First-principles data

formula  functional  valence band lineup (Ca₂Al₂O₅ measured from HfO₂) [eV]  conduction band lineup (Ca₂Al₂O₅ measured from HfO₂) [eV]
Ca₂Al₂O₅(010)/tetragonal HfO₂(100) heterostructure  r²SCAN+rVV10 with HSE06 band edges  0.42  -0.60